[RPBE] Al5NiY (001) (space group P4/mmm, No. 123): DFT (RPBE) adsorption energy for H* = -0.17 eV
[G0W0 with the Bethe-Salpeter equation (from r2SCAN)] cristobalite-type phosphorus oxynitride (space group I212121, No. 24) (remark: estimated for the indirect exciton, with the direct one at 7.50 eV): calculated optical bandgap at the G0W0/BSE level = 6.97 eV
[r²SCAN] CuPdY (space group Cmcm, No. 63): ρ = 7.69 g/cm^3, formation energy ΔE_cp relative to the most competing phases = 46 meV/atom, cohesive energy of the solid = 4.63 eV/atom, D(E_F) = 0.54 per eV per atom
[r2SCAN+rVV10] HgAg2SiTe3Se (space group Cm, No. 8): volume per atom = 29.3 Å³/atom
[r²SCAN] Ir3Th (space group Pm-3m, No. 221): bulk modulus = 227 GPa
[HSE] AlTeI (space group Pnnm): heat of formation = -0.70 eV/atom
[optB86b-vdW] rubidium arsenide (space group P63/mmc, No. 194): volume per atom = 41.9 Å³/atom
[r²SCAN] CdSc2S4 (space group Fd-3m), neutral Cd vacancy, Cd-rich: formation energy E_f = 4.08 eV
[r²SCAN] CoCu2Ba2O2S2 (space group I4/mmm, No. 139): volume per atom = 17.3 Å³/atom
[r2SCAN+rVV10] ScInTe3 (space group Cmc21): ρ = 5.46 g/cm^3, formation energy ΔE_cp relative to the most competing phases = 18 meV/atom, cohesive energy of the solid = 3.79 eV/atom
[r²SCAN] Al5Au2Sr (001) (space group Immm, No. 71): surface energy per unit area = 1.09 J m⁻²
[r²SCAN] Zr2Nb2C3 (space group C2/m): ρ = 6.95 g/cm^3, formation energy ΔE_cp relative to the most competing phases = -8 meV/atom, cohesive energy of the solid = 7.55 eV/atom, D(E_F) = 0.30 per eV per atom